First-principles data

an N vacancy near the interface of SiO2 on GaN(1-100) (1.7 Å into the GaN from interface 1, at a site bonded to 4 Ga) was studied in TASK (remark: one site in one model; one charge is only metastable; the same calculation in HSE06 missed its lab check), where its -2/-3 CTL relative to the GaN VBM equals 4.18 eV.
F on N's site with added H near the interface of Si3N4 on the polar faces of GaN (6.1 Å into the GaN from its (0001) gallium-face interface with Si3N4 (interface 1)) was studied in TASK (remark: one site in one model; the same calculation in HSE06 missed its lab check), where its +3/+1 CTL relative to the GaN VBM equals 1.19 eV.
an N vacancy near the interface of Al2SiO5 on GaN(0001) (1.5 Å into the GaN from interface 1, the Ga face, (0001), of GaN against Al2SiO5, at a site bonded to 4 Ga) was studied in r2SCAN meta-GGA (remark: one site in one model; one charge is only metastable; the defect moves or rebonds away from this site; the same calculation in HSE06 missed its lab check), where its +1/0 CTL relative to the GaN VBM equals 2.75 eV and its +1/-1 CTL relative to the GaN VBM equals 2.47 eV.
a V_O–2H complex near the Al2O3/GaN(0001) interface (a-Al2O3/GaN(0001) Ga-face, interface 1, 0.8 Å into the a-Al2O3) was studied in HSE06 hybrid DFT (remark: one site in one model; a metastable level; the passivant doesn't stay bonded at the defect; a nearby site is lower; a lower state of another sort isn't counted; this method missed its lab check), where its +4/+3 CTL relative to the GaN VBM equals 1.52 eV.
an N vacancy with added 2 H near the interface of pseudomorphic Al0.25Ga0.75N on GaN(0001) (1.0 Å into the Al0.25Ga0.75N from interface 1, the Ga face, (0001), of GaN against Al0.25Ga0.75N) was studied in TASK (remark: one site in one model; one charge is only metastable; the same calculation in HSE06 missed its lab check), where its +2/+1 CTL relative to the GaN VBM equals -0.98 eV and its +1/0 CTL relative to the GaN VBM equals 3.12 eV.
Within TASK, the H-decorated V_N near the interface between HfO2 and GaN(0001) (1.5 Å into the GaN from its (0001) gallium-face interface with HfO2 (interface 1)) (remark: one site in one model; a metastable level in HSE06; the passivant doesn't stay bonded at the defect; includes a wider rearrangement of the stack; its depth differs with its charge; the same calculation in HSE06 missed its lab check) is found to have a +4/+3 CTL relative to the GaN VBM of 2.42 eV, a +3/+2 CTL relative to the GaN VBM of 0.88 eV and a +2/+1 CTL relative to the GaN VBM of 3.09 eV.
Within HSE06 hybrid DFT, a missing aluminum atom near the interface of Al0.5Ga0.5N coherently grown on GaN(0001) (6.0 Å deep in Al0.5Ga0.5N, from interface 2 (N-polar (000-1) GaN against Al0.5Ga0.5N), 4-fold N coordinated) (remark: one site in one model; one charge is only metastable; the defect moves or rebonds away from this site; not converged with the cell's size; this method missed its lab check) is found to have a +4/+3 CTL relative to the GaN VBM of -0.15 eV, an E_C − E_t (+4/+3, GaN) of 3.36 eV, a +4/+3 CTL relative to the Al0.5Ga0.5N VBM of 0.32 eV and an E_C − E_t (+4/+3, Al0.5Ga0.5N) of 3.83 eV.